tetragonal TaIr3Ga2 in P4/mmm, at 5 gigapascals; vdW-DF-C09; volume 14.3 Å³/atom
trigonal ordered Cd0.5Hg0.5S0.5Se0.5 in P3m1, (0001) in-plane biaxial strain of -1.6%; Stillinger-Weber (force field); energy relative to the unstrained cell 4.748 meV/atom; mean in-plane stress, positive in tension -1.830 GPa
trigonal ordered In0.25Ga0.75P0.75Sb0.25 in P3m1; LDA; formation energy -0.22 eV/atom
hexagonal SrIr3Al2 in P6/mmm; r2SCAN; formation energy -0.73 eV/atom
rhombohedral Li2CaAg2Sb2 in R-3m; PBEsol; volume 21.0 Å³/atom
triclinic Se2S in P1, (001) in-plane biaxial strain of -2.4%; r²SCAN+D3(BJ); energy relative to the unstrained cell 2.600 meV/atom; mean in-plane stress, positive in tension -0.549 GPa
UGa in Cmmm, started as Cmcm; LDA (remark: doubtful); density of states within about 0.4 eV of the Fermi level 2.021 states/eV per atom; largest spin moment on one atom 0.614 μB; energy relative to the Cmmm structure 2.24 meV/atom
cubic NiRu7 in Fm-3m; GFN1-xTB (tight binding) (remark: without LO-TO splitting); highest zone-center phonon 141 cm-1
In2Ga2Te3S in Cmcm; r2SCAN; volume 29.3 Å³/atom
orthorhombic ordered SnSe0.5Te0.5 in Pmn21, [100] axis strained uniaxially by +2.4%; r²SCAN+rVV10; electron effective mass 0.22 m_e
triclinic SbAs7O12 in P1; r²SCAN+D3(BJ); theoretical band gap 3.24 eV
hexagonal Co3Pd in P-6m2; PBEsol; volume 11.6 Å³/atom
orthorhombic Mo3Ga4 in Immm; PET-OMat-S (machine-learned potential); formation energy 0.09 eV/atom
tetragonal Ba2Ag4CuGe3 in P-4m2, (001) in-plane biaxial strain of +1%; PET-OMAD-S (machine-learned potential); energy relative to the unstrained cell 0.718 meV/atom; mean in-plane stress, positive in tension 0.521 GPa
cubic Rb2LiInH6 in Fm-3m; r2SCAN; hole mass (harmonic mean over directions) 0.534 m_e; shear modulus (Hill average) 20.43 GPa; Young's modulus (Hill average) 49.22 GPa; Poisson's ratio (Hill average) 0.204; longitudinal speed of sound in a polycrystal 3.995 km/s
orthorhombic MoCoPt2 in Pmm2, parallel spins; r2SCAN; density of states within about 0.4 eV of the Fermi level 0.622 states/eV per atom; spin polarisation near the Fermi level -1.57 %; largest spin moment on one atom 2.177 μB
tetragonal RaCr2Bi2 in I4/mmm, at 1.5 gigapascals; r2SCAN; magnetic moment 0.00 μB/atom
orthorhombic Mn2Ni4PtPd in Pmmm, (001) in-plane biaxial strain of +0.75%; HISS; density of states within about 0.2 eV of the Fermi level 0.213 states/eV per atom; spin polarisation near the Fermi level -25.68 %; largest spin moment on one atom 4.454 μB
monoclinic Au4Ag2Cd3 in C2/m, (010) in-plane biaxial strain of -2.4%; HSE06 (remark: doubtful: the k-mesh, or the interpolation on it, may be too coarse); energy relative to the unstrained cell 11.39 meV/atom; mean in-plane stress, positive in tension -2.746 GPa
monoclinic Pb3SnSe4 in C2/m, at 2 gigapascals; vdW-DF-cx; volume 28.0 Å³/atom
tetragonal CaCu2O2 in I41/amd; mBJ; theoretical smallest direct gap 1.933 eV
rhombohedral In6GaSb7 in R3; r2SCAN; formation energy -0.24 eV/atom
tetragonal Ba4Pb3O10 in I4/mmm; SOGGA11; theoretical band gap 0.27 eV
tetragonal YGaSnSi in P4/mmm, (110) in-plane biaxial strain of +3%; HISS; density of states within about 0.2 eV of the Fermi level 0.321 states/eV per atom; energy relative to the unstrained cell 19.20 meV/atom; mean in-plane stress, positive in tension 4.503 GPa
hexagonal CaYSe2 in P63/mmc; LDA; density of states within about 0.2 eV of the Fermi level 0.382 states/eV per atom
cubic CaSiO3 perovskite in Pm-3m; DD-RSH-CAM; theoretical band gap 7.39 eV
monoclinic ordered Hg0.75Zn0.25Te in Pc; Stillinger-Weber (force field); volume 32.3 Å³/atom
C6H8O4 in P-1; HSE06+D3; theoretical band gap 4.83 eV
monoclinic Nb8Ni3Ru in C2/m; HSE06; theoretical band gap 0.00 eV
monoclinic H2CdF4 in C2/m, at 7.5 gigapascals; PBEsol; electron effective mass 0.47 m_e
cubic Ag3AsO4 in P-43n, ε_biax = -3% in the (001) plane, all other strains zero; r²SCAN-L; density of states within about 0.4 eV of the Fermi level 0.271 states/eV per atom
hexagonal VNiSi in P-62m; HSE06 (remark: not the ground state); formation energy -0.70 eV/atom